Calculated properties

TM gives a Fe dopant on a Mn site in MnCaSrSe3 [Cmcm, #63] (1-in-6 replacement) (remark: not the ground state; doubtful) a total spin magnetic moment of the cell of 21 μB and a highest spin moment of any atom of 4.179 μB.
PBEsol predicts that the (100) surface of Ir3Zn [Imm2] (5.4 Å film) has a surface energy per unit area of 2.87 J/m².
TASK gives a 2D sheet of CdAt2 [R-3m, #166] (1 ML) a VBM depth below vacuum of 6.14 eV.
r2SCAN predicts that the (100) surface of NiHfAs2 [P4/nmm] (5.7 Å film) has a surface energy per unit area of 1.33 J/m².
EV93 predicts that a S dopant on a Se site (6-fold site) in ZnMnBaSe3 [Cmcm, #63] (1-in-18 replacement) (remark: not the ground state) has a total spin magnetic moment of the cell of 30 μB and a highest spin moment of any atom of 4.401 μB.
HISS predicts that a neutral Co-on-Cu antisite (next to 3 Al, 2 Co, 2 Cu and 2 Ti) in Al2Cu3CoTi2 [Pm, #6] (supercell size: 32 atoms) has a density of electronic states g(E) within roughly 0.4 eV on either side of the Fermi level of 0.396 states/eV per atom.
PBEsol gives a (100)-oriented PtHfSr surface [P4/nmm, #129] (11.7 Å thick layer) a surface energy per unit area of 1.23 J/m².
HSE06 gives Ru3GdB2 [P6/mmm, #191] a density of electronic states g(E) within roughly 0.4 eV on either side of the Fermi level of 0.411 states/eV per atom, a spin polarization P close to the Fermi level of 29.77 % and a highest spin moment of any atom of 7.237 μB.
LDA gives a Cl dopant on an I site (3-fold site) in TlCsI4 [P2_1/c, #14] (1-in-16 replacement) an energy of substitution of -0.36 eV.
HISS predicts that a (001)-oriented RuTl2Cl2Br4 surface [C2/m, #12] (11.7 Å thick layer) (remark: doubtful: it includes the strain energy of another functional's geometry) has a surface energy per unit area of 0.05 J/m².
PBEsol predicts that an Au dopant on a Pt site in Pt4Ru5 [I4/mmm, #139] (1-in-12 replacement) has a density of electronic states g(E) within roughly 0.4 eV on either side of the Fermi level of 0.971 states/eV per atom.
r2SCAN+rVV10 gives FeFr3F6 [Fm-3m, #225] a hole effective mass (harmonic mean over directions) of 1.541 m_0 and a highest spin moment of any atom of 4.168 μB.
r2SCAN gives a neutral Ru-on-Co antisite in CoRuVSi3 [R3m, #160] (supercell size: 24 atoms) a mean radial displacement of the defect's first coordination shell (positive outward) of 0.103 Å and a largest host-atom relaxation distance of 0.374 Å.
PBEsol+SOC predicts that a Mn dopant on a Ni site (site 1 of 2) in α-MoNiO4 (1-in-4 replacement) has a total spin magnetic moment of the cell of 10.93 μB, a highest spin moment of any atom of 4.197 μB and a highest atom-resolved orbital moment m_L in absolute value of 0.153 μB.
HSE06 gives a (11-20)-oriented Cr2SbTe6 surface [P-31m, #162] (10.5 Å thick layer) (remark: not the ground state; doubtful: it includes the strain energy of another functional's geometry) a surface energy per unit area of 0.49 J/m².
HSE06 gives a neutral As vacancy in Al4NPAs2 [Pmm2, #25] (supercell size: 32 atoms) a density of electronic states g(E) within roughly 0.4 eV on either side of the Fermi level of 0.094 states/eV per atom.